DFT results

| Crystal | Space group | Case | observed | Method | Remark | Result |
|---|---|---|---|---|---|---|
| KO3 | I4/mcm | - | - | r²SCAN | - | computed band gap 1.7 eV |
| RbHfSe2 (rubidium hafnium selenide) | No. 164 | - | - | r2SCAN+rVV10 | - | shear modulus 29 GPa; Young's modulus 74 GPa |
| intermetallic Dy2Fe3Ni | No. 166 | - | - | r2SCAN+DMFT at 600 K with a fixed double counting, paramagnetic, from the conductivity under 0.5 eV | - | plasma energy of the conductivity under 0.5 eV by DMFT 4.31 eV |
| SrDy2O4 (strontium dysprosium oxide) | No. 62 | - | - | r2SCAN0 | - | volume 14 Å³ per atom |
| K2MgSiTe4 | No. 121 | - | - | HSE06 | - | formation energy -0.8 eV per atom |
| Sc3SbTe2 | R-3m | - | - | r2SCAN+rVV10, for the best-conducting or the mean polarisation | above a zero of ε1 at 1.25 eV that is too damped to count | energy of the lowest plasmon for the best-conducting or the mean polarisation 16.36 eV |
| Ag2BiO3 | Pnn2 | - | - | DD-r2SCANH with spin-orbit coupling | - | excess of the least direct gap over the band gap by DD-r2SCANH 0.01 eV |
| CaNi4O6 (calcium nickel oxide) | No. 63 | - | - | r²SCAN | - | bulk modulus 182 GPa |
| NdNiGe2 | Cmcm | (110) surface, no spin | - | r²SCAN | - | work function 3.2 eV |
| Bi2Ge3O9 | No. 176 | - | - | r2SCAN+rVV10 | - | net magnetic moment 0.0 μB per atom |
| hcp Hf | P63/mmc | (10-13) surface | Hf (P63/mmc): work function 3.53 eV (thermionic) | r²SCAN | - | work function 3.5 eV |
| LiBa3Zr5Ta3O21(110) slab | No. 36 | - | - | r²SCAN | - | ionization potential 6.7 eV |
| Mg2HgTe3 (magnesium mercury telluride) | No. 44 | temperature: 300 | - | r2SCAN+rVV10 | - | lattice thermal conductivity in its best direction at 300 K by the Boltzmann equation in r2SCAN 2.10 W/(m K); mean lattice thermal conductivity with one isotope of each element at 300 K by the Boltzmann equation in r2SCAN 1.72 W/(m K); share of the heat-carrying phonons' scattering that is by four-phonon collisions at 300 K by the Boltzmann equation in r2SCAN 27.1 %; free path beyond which half of the heat is carried at 300 K by the Boltzmann equation in r2SCAN 76.3 nm; lattice thermal conductivity along a at 300 K by the Boltzmann equation in r2SCAN 2.10 W/(m K); lattice thermal conductivity along b at 300 K by the Boltzmann equation in r2SCAN 1.42 W/(m K) |
| ordered ZnTe0.5S0.5 | No. 122 | temperature: 600, bands: hse06, carriers: holes, doping: 19 | - | AMSET without the carriers' screening of phonons (r2SCAN's bands fitted to HSE06's, with spin-orbit coupling) | - | mobility of holes at 600 K by AMSET 14 cm²/(V s); mobility of holes at 600 K by AMSET along the second-best axis 12 cm²/(V s); share of polar phonons in the pure crystal's scattering of holes at 600 K 95 %; rate at which polar phonons scatter holes in the pure crystal at 600 K 142.1 per ps; mobility with 10¹⁹ holes per cm³ at 600 K by AMSET 12 cm²/(V s); conductivity with 10¹⁹ holes per cm³ at 600 K by AMSET 18 S/cm |
| Sc3SiTe2 | P-3m1 | - | - | r²SCAN | - | bulk modulus 68 GPa |
| CdGaSbSe | R3m | - | - | r2SCAN+rVV10 | - | net magnetic moment 0.0 μB per atom |